{"formula": "CH3CH2O* → CH3CHO* + H* on Ru(0001)", "xc": "r2SCAN+rVV10//rev-vdW-DF2", "remark": "the same calculation in rev-vdW-DF2 missed its lab check", "ETS − EIS, with the adsorbed reactant as initial state [eV]": 0.75}
{"formula": "the reaction CH3C(CH)OH* → CH3C(CH)O* + H* on Mo(110)", "xc": "rev-vdW-DF2", "remark": "this method missed its lab check", "ETS − EIS, with the adsorbed reactant as initial state [eV]": 0.47}
{"formula": "reaction Rh(acac)3* → Rh(CH3C(O)CHC(CH2)O)(acac)2* + H* on Rh(111) precovered with 10.2 Si per nm²", "case": "1.57 nm² cell, acac: acetylacetonate", "xc": "rev-vdW-DF2", "remark": "this method missed its lab check on clean surfaces' barriers; the barrier may be too high, as the path starts above the reactants' lowest state; the surface itself rearranges", "ETS − EIS, with the adsorbed reactant as initial state [eV]": 1.02, "transition-state level on the energy profile, with the gas-phase reactant as zero [eV]": -0.94, "coverage-induced shift of the transition-state energy from its clean-surface value, both relative to the gas phase [eV]": 1.11}